{"formula": "a-HfO₂ on monolayer WSe₂", "case": "model's 30 Se atoms bonded to three W in the monolayer WSe2 in a stack", "xc": "PBEsol on HSE06+D3(BJ) geometries", "remark": "atoms' shifts narrowly missed their lab check; one small model of the interface", "mean initial-state Se 3d binding-energy shift (relative to the mean line inside the monolayer WSe2) [eV]": 0.00, "lowest initial-state Se 3d binding-energy shift (relative to the mean line inside the monolayer WSe2) [eV]": -0.12, "highest initial-state Se 3d binding-energy shift (relative to the mean line inside the monolayer WSe2) [eV]": 0.29}